Crystal & Space group & Case & Functional & Remark & Result \\
\hline
Ca2LaTaO6 & Pc & - & r2SCAN & - & largest Pockels coefficient 3.70 pm/V; largest n3r 30.8 pm/V; largest n3r over the permittivity along the field 1.19 pm/V \\
orthorhombic K$_{2}$ZnGe$_{2}$O$_{6}$ & C222$_{1}$ & conduction-band electrons & HSE06 + SOC & - & Seebeck coefficient at 900 K (doping 1e+18 per cm³) -526 μV/K; Seebeck coefficient at 900 K (doping 1e+19 per cm³) -330 μV/K; Seebeck coefficient at 900 K (doping 1e+20 per cm³) -150 μV/K \\
tetragonal ZrTi$_{2}$Ni$_{4}$Sb$_{4}$ & I$\bar{4}$2m & positive charge carriers (holes) & r2SCAN + SOC & The undoped crystal's own electrons and holes change the coefficient by 10 μV/K or more up to 10¹⁸ per cm³ at 600 K and up to 10¹⁹ at 900 K, and the second set's often at heavier doping and lower temperature too. Those values, of which some even have their sign reversed, hang on the gap, and on giving electrons and holes the same relaxation time. HSE06 gives these bands a gap of 0.92 eV & Seebeck coefficient at 300 K (doping 1e+18 per cm³) 706 μV/K; Seebeck coefficient at 300 K (doping 1e+19 per cm³) 508 μV/K; Seebeck coefficient at 300 K (doping 1e+20 per cm³) 311 μV/K; Seebeck coefficient at 300 K (doping 1e+21 per cm³) 128 μV/K \\
orthorhombic Ti$_{2}$VO$_{6}$ & Pnnm & - & r2SCAN+U & - & rms displacement at 298 K (Ti, a) 0.072 Å; rms displacement at 298 K (Ti, b) 0.068 Å; rms displacement at 298 K (Ti, c) 0.069 Å; rms displacement at 298 K (V, a) 0.089 Å; rms displacement at 298 K (V, b) 0.063 Å; rms displacement at 298 K (V, c) 0.072 Å \\
β-FeB & - & - & r2SCAN & - & vibrational free energy (50 K) 77 meV/atom; vibrational free energy (100 K) 76 meV/atom; vibrational free energy (200 K) 71 meV/atom; vibrational free energy (298 K) 58 meV/atom; vibrational free energy (600 K) -13 meV/atom; vibrational free energy (1000 K) -162 meV/atom \\
monoclinic InSbS$_{4}$ & P2/m & - & r2SCAN + SOC & The undoped crystal's own electrons and holes change the coefficient by 10 μV/K or more up to 10¹⁸ per cm³ at 600 K and up to 10¹⁹ at 900 K, and the second set's often at heavier doping and lower temperature too. Those values, of which some even have their sign reversed, hang on the gap, and on giving electrons and holes the same relaxation time. r2SCAN usually makes a gap too narrow. HSE06 gives these bands a gap of 1.13 eV & undoped conductivity over relaxation time (best conducting, 300 K) 4.8e-05 ×10¹⁸ per Ω m s; undoped conductivity over relaxation time (best conducting, 600 K) 0.036 ×10¹⁸ per Ω m s; undoped conductivity over relaxation time (best conducting, 900 K) 0.40 ×10¹⁸ per Ω m s; undoped conductivity over relaxation time (second, 300 K) 3.2e-05 ×10¹⁸ per Ω m s; undoped conductivity over relaxation time (second, 600 K) 0.028 ×10¹⁸ per Ω m s; undoped conductivity over relaxation time (second, 900 K) 0.37 ×10¹⁸ per Ω m s \\
orthorhombic Rb$_{2}$Au$_{3}$Tl & Pmma & - & HSE06 + SOC & - & undoped conductivity over relaxation time (c, 300 K) 46 ×10¹⁸ per Ω m s; undoped conductivity over relaxation time (c, 600 K) 47 ×10¹⁸ per Ω m s; undoped conductivity over relaxation time (c, 900 K) 49 ×10¹⁸ per Ω m s \\
monoclinic Bi$_{3}$SbS$_{6}$ & P2$_{1}$/m & - & r2SCAN + SOC & The undoped crystal's own electrons and holes change the coefficient by 10 μV/K or more up to 10¹⁹ per cm³ at 900 K, and the second set's often at heavier doping and lower temperature too. Those values, of which some even have their sign reversed, hang on the gap, and on giving electrons and holes the same relaxation time. r2SCAN usually makes a gap too narrow. HSE06 gives these bands a gap of 1.19 eV & undoped Seebeck coefficient (best conducting, 600 K) -463 μV/K; undoped Seebeck coefficient (best conducting, 900 K) -324 μV/K; undoped Seebeck coefficient (second, 600 K) -610 μV/K; undoped Seebeck coefficient (second, 900 K) -404 μV/K; undoped Seebeck coefficient (third, 600 K) -210 μV/K; undoped Seebeck coefficient (third, 900 K) -65 μV/K \\